Computed values

Task: estimate the r²SCAN+rVV10 result for monoclinic AgCuIn2Te2S2 in No. 5.
Answer: bulk modulus 57 GPa

Task: estimate the G₀W₀@r²SCAN (with r²SCAN's spin-orbit coupling added) result for Zn2VN3 in Cmc21.
Answer: calculated G0W0+SOC direct band gap 2.58 eV and smallest vertical gap minus band gap by single-shot GW including spin-orbit effects 0.22 eV